With r2SCAN, we obtain for Gd₆MoO₁₂ (space group R-3) a gap slope with pressure of -18.6 meV/GPa, a computed gap slope with log volume of 2.77 eV, a computed least direct gap slope with log volume of 2.81 eV, a log moment slope with log volume of 0.02 and a hydrostatic bulk modulus of 149 GPa.
With r2SCAN, we obtain for 2H-LiNbS₂ a gap slope with pressure of 1.1 meV/GPa, a computed gap slope with log volume of -0.09 eV and a hydrostatic bulk modulus of 84.5 GPa.
Calculations on RbNa₂Cu₃As₂ (space group R-3m) with r2SCAN yield a gap slope with pressure of -70.6 meV/GPa, a computed gap slope with log volume of 1.94 eV, a computed least direct gap slope with log volume of 1.94 eV and a hydrostatic bulk modulus of 27.4 GPa.
Calculations on tin(IV) pyrophosphate (SnP₂O₇) (space group Pa-3) with r2SCAN yield a gap slope with pressure of 127 meV/GPa, a computed gap slope with log volume of -14.7 eV, a computed least direct gap slope with log volume of -14.7 eV and a hydrostatic bulk modulus of 116 GPa.